Simulation summary

## ordered W0.8Mo0.2C in #8, pressurized to 5 GPa
DFT (r2SCAN) results
computed Eg: 0.00 eV

## HfSSe, sheet
HSE06@PBE results
computed lowest direct bandgap: 2.592 eV

## Cu3 Ni3 Sn2 in #38, biaxially strained by +1.5% in the (001) plane, cell otherwise fixed
DFT-PBEsol results
mean nearest-neighbor separation: 2.557 angstrom
shortest Sn nearest-neighbour distance: 2.636 angstrom
maximum first-shell Sn–neighbour separation r_max: 2.742 angstrom

## O3 Sr1 Ti1 in #38, biaxially strained by +2% in the (010) plane, cell otherwise fixed
WC results
computed Eg: 2.10 eV
experiment: unstrained O3 Sr1 Ti1 (cubic perovskite, Pm-3m): band gap = 3.2 eV

## Ag1 I2 Tl1 in #140, biaxial ε∥ = -1%, (001) plane
DFT-PBEsol results
strain along the (001) plane normal: 0.950 %

## Co1 Ni1 Si4 in #123, under uniaxial strain of -0.75% in the [100] direction
DFT-PBE results
N(E) within ~0.2 eV of EF: 0.199 states/eV per atom
strain energy per atom: 0.506 meV per atom
σ (uniaxial, tension positive): -1.456 GPa

## Ca3 O4 Zn1 in #221
MACE-MPA-0 (machine-learned potential) results
lowest ω_opt(Γ) (< 0 if imaginary): -136.0 cm^-1

## Ga1 Pb1 in #12
DFT-PBEsol results
N(E) within ~0.2 eV of EF: 0.415 states/eV per atom
average band velocity magnitude at EF: 11.20 10⁵ m/s

## Al3 N7 Sc4 in #166, R-3m-ordered, unlike-pair fraction 14%
DFT (r2SCAN) results
enthalpy of formation: -1.81 eV atom⁻¹

## GeBi2Te4, sheet
DFT (r2SCAN) results
remark: doubtful
electron affinity χ: 4.16 eV

## IrSn2 in Fm-3m, at 1 GPa
DFT-PBEsol results
cell parameter a: 6.322 angstrom
ρ: 11.30 g cm⁻³
mean nearest-neighbor separation: 2.737 angstrom
shortest Ir nearest-neighbour distance: 2.737 angstrom
maximum first-shell Ir–neighbour separation r_max: 2.737 angstrom
dilatation ΔV/V: -0.746 %
experiment: IrSn2 (fluorite type, Fm-3m) at ambient pressure: a = 6.338 Å

## Hf1 Se1 Te1, atomically thin sheet, +6% equibiaxial in-plane strain
PW91 results
computed Eg: 0.71 eV